According to DFT (PBEsol), CsLaCl₄ (cesium lanthanum chloride) [R-3m] (under 1.5 GPa pressure) has a change in volume of -5.355 %.
According to DFT (PBE), Hf₃BC₂ [I4/mmm] (under 16 GPa pressure) has a change in volume of -6.375 %.
At the PBE+D3(BJ) level, Mo₃ReS₈ (molybdenum rhenium sulfide) [P-6m2] (under 0.5 GPa pressure) shows a change in volume of -0.954 %.
According to r2SCAN meta-GGA, indium trifluoride (InF₃) [R-3c] (under 4 GPa pressure) has a change in volume of -10.05 %.
At the DFT (PBEsol) level, ordered Hf₀.₅Zr₀.₅N [P4/mmm] (under 9 GPa pressure) shows a change in volume of -2.968 %.
According to DFT (PBEsol), LiCoOSe [R3m] (at 1.5 GPa) has a change in volume of -2.977 %.
According to DFT-LDA, TiSi4C5 [R3m] (at 2 GPa) has a change in volume of -0.900 %.
At the r2SCAN meta-GGA level, SrZrSe3 [P63/mmc] (at 1 GPa) shows a change in volume of -2.281 %.